Computed values

We ran DFT-PBEsol on YCoAl₂ [Cmcm] (+0.5% uniaxial deformation along [100]) and found that its min. optical phonon freq. at Γ (imag. as negative) is 119.5 cm⁻¹.

When Cu₂Zn₃O₅ [R3m] (in the Cd₂Zn₃O₅ lattice) is calculated with DFT (r2SCAN), the min. optical phonon freq. at Γ (imag. as negative) is 48.39 cm⁻¹.

When NiSn [P6₃/mmc] (uniaxial ε_[0001] = +1.5%, ε_⊥ = 0) is calculated with hybrid DFT (HSE06), the min. optical phonon freq. at Γ (imag. as negative) is 131.5 cm⁻¹.

We ran r2SCAN+D3(BJ) on Sn₃PtS₄Se₄ [P3m1] and found that its min. optical phonon freq. at Γ (imag. as negative) is 71.02 cm⁻¹.